DFT-r2SCAN predicts that Hf2Cr3Mn (C2/m, No. 12) has a C46 of -0.2 GPa.
DFT-r2SCAN gives Sr4SnRuO8 (P4/mmm, No. 123) a C11 of 256 GPa, a C12 of 49.2 GPa, a C13 of 86.3 GPa, a C33 of 248 GPa, a C44 of 65.1 GPa and a C66 of 58.5 GPa.
r²SCAN+rVV10 gives γ-NaAsSe2 (Pc, No. 7) a C11 of 57.7 GPa, a C12 of 7.4 GPa, a C13 of 6.4 GPa, a C22 of 45.4 GPa, a C23 of 7.8 GPa and a C33 of 46.0 GPa.
r²SCAN+rVV10 predicts that MgSe (I4/m, No. 87) (remark: elastically unstable) has a C16 of -4.9 GPa.
DFT-r2SCAN predicts that HfTi2C3 (Immm, No. 71) has a C11 of 506 GPa, a C12 of 121 GPa, a C13 of 131 GPa, a C22 of 511 GPa, a C23 of 126 GPa and a C33 of 498 GPa.
DFT-r2SCAN predicts that Ga2Hf5N3 (R-3m, No. 166) has a C11 of 352 GPa, a C12 of 96.8 GPa, a C13 of 120 GPa, a C33 of 300 GPa, a C44 of 132 GPa and a C14 of -6.7 GPa.
r²SCAN+rVV10 predicts that La5InSe8 (I-4) has a C11 of 115 GPa, a C12 of 31.8 GPa, a C13 of 36.0 GPa, a C33 of 124 GPa, a C44 of 27.2 GPa and a C66 of 19.8 GPa.
DFT-r2SCAN gives Pd8Pt2Ga (C2/m, No. 12) a C46 of -3.9 GPa.